Computed values

Q: What does ωB97M-V//r2SCAN+rVV10 give for the reaction [C2H3O2]* + HfCp(OMe)3 → OMe* + [C2H3O2]Hf(C5H5)(OMe)2* (HfCp(OMe)3 = (cyclopentadienyl)trimethoxohafnium) at a full inhibitor layer of acetic acid (bound by AcOH + OH* → C2H3O2* + H2O; 6.7 per nm²), less one molecule per cell, on amorphous HfO₂ with 6.7 OH per 100 Å² of surface (simulation cell cross-section 1.19 nm²) (remark: not checked against measurements; one patch of a glass that a learned potential made)?
A: The energy of the adsorbed products relative to the separated reactants is -1.73 eV.

Q: What does optB88-vdW//r2SCAN+rVV10 give for the reaction O-H* + Y(MeCp)3 → O-Y(MeCp)2* + MeCpH (Y(MeCp)3 = tris(methylcyclopentadienyl)yttrium) at a full inhibitor layer of (dimethylamino)trimethylsilane (bound by SiMe3(NMe2) + H* → SiC3H9* + C2H7N; 2.8 per nm²) on amorphous SiO₂ with 4.1 OH per 100 Å² of surface (simulation cell cross-section 1.45 nm²) (remark: not checked against measurements; a product has no bond to the surface, and might desorb; a spectator ligand has slipped on or left its metal; one patch of a glass that a learned potential made; other bonds change too; the slab has a lower form)?
A: The energy of the adsorbed products relative to the separated reactants is 1.48 eV and the reaction energy between isolated reactants and isolated products is 2.04 eV.